First-principles data

YPt2GaSi (100) surface [#129], 8.3 Å film by BEEF-vdW (remark: doubtful: it includes the strain energy of another functional's geometry) → surface energy γ 1.25 J/m2
La3PtCu (010) surface [#12], 8.1 Å film by r²SCAN+D3(BJ)-ATM → surface energy γ 1.15 J/m2
MoPd7 (100) surface [#139], 3.9 Å film by GGA-PBEsol → surface energy γ 2.00 J/m2
BaNi2Ge [P63/mmc], (10-10) surface, 3.6 Å film by r²SCAN → surface energy γ 1.37 J/m2